Computed values

Calculations on a surface Co atom (bonded to 9 Co, and to Cl and Mo of the adsorbate; 0.2 Å above the adsorbate-free surface's top heavy atom) beside reacted MoOCl4 (split into Cl2MoO (on Co) and 2 × Cl (on Co)) on pristine cobalt (0001) substrate (θ = 1.19 nm⁻²) with RPBE ΔSCF on r2SCAN+rVV10 geometries (remark: its lab check passed, but had no case like this; its calibration, in a metal, may not carry over; other products may be lower; about the mean of a spin-split line) yield a Co 2p3/2 binding energy (referenced to the Fermi level, calibrated to one measured line) of 778.15 eV.
With PBEsol ΔSCF on r2SCAN+rVV10 geometries, we obtain for a surface Co atom (bonded to 7 Si, and to Si of the adsorbate; 0.5 Å below the adsorbate-free surface's top heavy atom) beside intact adsorbed SiCl2 on (111)-oriented CoSi2 with a bare surface ending in the atomic planes Si, Co, Si (θ = 0.91 nm⁻²) (remark: its lab check passed, but had no case like this; its calibration, in a metal, may not carry over) a Co 2p3/2 binding energy (referenced to the Fermi level, calibrated to one measured line) of 778.60 eV.